First-principles data

* elementary step CHC(O)CCHCO* + * → CHC(O)CCHC* + O* on Ir(100): optB88-vdW//rev-vdW-DF2 (remark: the same calculation in rev-vdW-DF2 missed its lab check) Ea from the adsorbed reactant 1.09 eV
* RuH2(PF3)4* dissociation to RuH(PF3)4* + H* on O/Ru(0001) with 7.5 O atoms/nm², slab area 1.59 × 10⁻¹⁴ cm² per cell: RPBE//rev-vdW-DF2 (remark: an adsorbed state may be short-lived; it may split as it lands; the reactant is unbound in this method, so this means little) Ea from the adsorbed reactant 0.57 eV
* the reaction cyclo[CCCH2CHCHCHCHCH]* → cyclo[CCCH2CHCCHCHCH]* + H* on Rh(100): rev-vdW-DF2 (remark: this method missed its lab check) Ea from the adsorbed reactant 0.52 eV
* reaction MoO2(acac)2* → MoO2(acac)* + acac* on Mo(110) precovered with 9.1 CO per nm², 1.75 nm² cell, acac: acetylacetonate: r2SCAN+rVV10//rev-vdW-DF2 (remark: the same calculation in rev-vdW-DF2 missed its lab check on clean surfaces' barriers; DFT didn't follow the whole path) Ea from the adsorbed reactant 1.59 eV, transition-state energy referenced to the vapor-phase reactant -2.80 eV, difference in gas-referenced transition-state energy between the covered and clean surfaces (covered − clean) 3.77 eV